crystal, space group, theory, result
Ca5In2, R-3m, r2SCAN, interband ε2 (3 eV) 7.1; interband ε2 (5 eV) 3.1
Sc2Mg2Ag3, R-3m, r2SCAN, interband ε2 (3 eV) 11; interband ε2 (5 eV) 4.6
Mg2Pd8Te, Immm, r2SCAN, interband ε2 (3 eV) 10; interband ε2 (5 eV) 5.2
Ni4InSb, Cmcm, r2SCAN, interband ε2 (3 eV) 10; interband ε2 (5 eV) 9.3
Mg5AuGa2, Pbam, r2SCAN, interband ε2 (0.5 eV) 161; interband ε2 (0.75 eV) 79; interband ε2 (1 eV) 55; interband ε2 (1.25 eV) 44; interband ε2 (1.5 eV) 37; interband ε2 (2 eV) 22
Ni5Rh2Zn, Fmmm, r2SCAN, interband ε2 (0.5 eV) 114; interband ε2 (0.75 eV) 93; interband ε2 (1 eV) 62; interband ε2 (1.25 eV) 43; interband ε2 (1.5 eV) 35; interband ε2 (2 eV) 23
Hf2Ir2Al, Immm, r2SCAN, interband ε2 (0.5 eV) 42; interband ε2 (0.75 eV) 47; interband ε2 (1 eV) 33; interband ε2 (1.25 eV) 23; interband ε2 (1.5 eV) 19; interband ε2 (2 eV) 12
Pd8SbP2, C2/m, r2SCAN, interband ε2 (3 eV) 11; interband ε2 (5 eV) 6.8